Task: estimate the r2SCAN molecular dynamics result for the recoil ejection of HfF from the surface of monoclinic HfO₂(001) after fluorination, with 7.6 bridging F per nm² (E_kick = 14.26 eV away from the surface along its normal, on HfF as a whole incl. bridging ligands, single run, 4 Hf-O, 1 Hf-F and 1 F-Hf anchoring bonds, Hf 1.13 Å below the topmost atom, 1.06 nm² cell, 0 K, fragment tracked as kicked atoms with attached ligands, dissociated ones removed) (remark: may be off, as the trajectory didn't conserve energy well).
Answer: height gained by the departing fragment at t = 184.87 fs 3.52 Å and height gained by the departing fragment at t = 247.78 fs 4.01 Å